First-principles data

With r²SCAN+rVV10, we obtain for Mg4 S1 Se2 Te1 [P-4m2, tetragonal] a mean atomic volume of 26.8 Å³ per atom.
Calculations on F11 Li1 O1 V4 [P1, triclinic] with r²SCAN+U yield a mean atomic volume of 11.9 Å³ per atom.